Calculations on the aqueous cleavage of the Si-O bond of Si(OSiH3)F2-OSiH3 (a cluster model of SiO2) by HF2⁻ (2 further explicit waters, etchant at 1 mol/L, associative path) with r²SCAN-D4/SMD//B3LYP-D4 (remark: this method missed its lab check) yield a Gibbs energy of the fourth transition state relative to the separated reactants (Si-O breaks, 25 °C) of 1.9 kJ/mol and a Gibbs energy of the product complex relative to the separated reactants (25 °C) of -12.6 kJ/mol.
With PBE0-D3(BJ)/SMD//B3LYP-D4, we obtain for Si–O bond cleavage in Si(OH)F2-OSiH3 (a cluster model of SiO2) by F⁻ in aqueous solution (4 additional explicit water molecules, 1 M etchant, associative mechanism) (remark: this method missed its lab check; in ωB97M-V/SMD it lies below a neighboring minimum, so is no barrier from that side) a Gibbs energy of the fourth transition state relative to the separated reactants (H transfer, 25 °C) of 43.4 kJ/mol.
Calculations on Si–O bond cleavage in water of the SiON model cluster Si(NH2)(OH)2–OSiH3 by OH⁻ accompanied by N(CH3)4⁺ (explicit solvation by 3 extra waters, 1 molar etchant in preassociated form, associative channel) with r²SCAN-D4/SMD//B3LYP-D4 (remark: this method missed its lab check) yield a Gibbs energy of the fourth transition state relative to the separated reactants (Si-O breaks, 25 °C) of 21.0 kJ/mol and a Gibbs energy of the product complex relative to the separated reactants (25 °C) of -25.5 kJ/mol.
Calculations on the cleavage of the Si–O bond in the Ga silicate model cluster SiF3-OGa(OH)2(H2O) by aqueous H3PO4 (3 additional explicit water molecules, 1 M etchant, associative mechanism) with r²SCAN-D4/SMD//B3LYP-D4 (remark: this method missed its lab check; in ωB97M-V/SMD it lies below a neighboring minimum, so is no barrier from that side; includes the metal's uptake of water; the metal may hold too few waters; forms with a further bridge, which can be much lower, were left out) yield a Gibbs energy of the fourth transition state relative to the separated reactants (2 H transfers, 25 °C) of -30.4 kJ/mol.
With r²SCAN-D4/SMD//B3LYP-D4, we obtain for the aqueous cleavage of the Ta-O bond of TaO(OH)2-OTaO(OH)2 (a cluster model of Ta2O5) by H2O2 (keeping its O-O bond) (3 further explicit waters, etchant at 1 mol/L, a path on which the metal first binds the new group) (remark: this method missed its lab check; includes the metal's uptake of water; the metal may hold too few waters; forms with a further bridge, which can be much lower, were left out) a Gibbs energy of the fourth transition state relative to the separated reactants (Ta-O breaks and H transfer, 25 °C) of -63.0 kJ/mol and a Gibbs energy of the product complex relative to the separated reactants (25 °C) of -79.6 kJ/mol.
With ωB97M-V/SMD//B3LYP-D4, we obtain for the Si-N cleavage reaction in silicon nitride wet etching by aqueous OH⁻ (model cluster SiF3-NHSi(NH2)3) (3 additional explicit water molecules, 1 M etchant, associative mechanism) (remark: this method missed its lab check) a Gibbs energy of the fourth transition state relative to the separated reactants (Si-N breaks, 25 °C) of -30.1 kJ/mol and a Gibbs energy of the product complex relative to the separated reactants (25 °C) of -89.6 kJ/mol.
Calculations on H3PO4-assisted hydrolysis of the Si–N bond in the silicon nitride cluster model Si(NH2)3-N(SiH3)2 in aqueous solution (3 additional explicit water molecules, 1 M etchant, associative mechanism) with LC-ωPBE-D3(BJ)/SMD//B3LYP-D4 (remark: this method missed its lab check) yield a Gibbs energy of the fourth transition state relative to the separated reactants (Si-O forms, 25 °C) of -17.2 kJ/mol, a Gibbs energy of the fourth intermediate relative to the separated reactants (adduct, 25 °C) of -56.6 kJ/mol, a Gibbs energy of the fifth intermediate relative to the separated reactants (adduct, 25 °C) of -92.7 kJ/mol, a Gibbs energy of the sixth transition state relative to the separated reactants (H transfer, 25 °C) of -58.4 kJ/mol, a Gibbs energy of the sixth intermediate relative to the separated reactants (adduct, 25 °C) of -63.6 kJ/mol and a Gibbs energy of the seventh transition state relative to the separated reactants (Si-N breaks, 25 °C) of -29.8 kJ/mol.
With ωB97M-V/C-PCM//B3LYP-D4, we obtain for Si–N bond cleavage by F⁻ in the silicon nitride cluster model SiF3-NHSiH3 in aqueous solution (6 additional explicit water molecules, 1 M etchant, associative mechanism) (remark: this method missed its lab check; in ωB97M-V/SMD it lies below a neighboring minimum, so is no barrier from that side) a Gibbs energy of the fourth transition state relative to the separated reactants (2 H transfers, 25 °C) of -13.4 kJ/mol.